Computed values

Formula	Method	Hirshfeld charge of Ru in the first reactant [e]	H–F bond length (reacting bond, second reactant) [Å]	MBO of the reacting H–F bond in reactant 2
addition reaction RuO4 + HF → RuO3(OH)F in the gas phase	ωB97X-D3(BJ)	1.07	0.93	0.97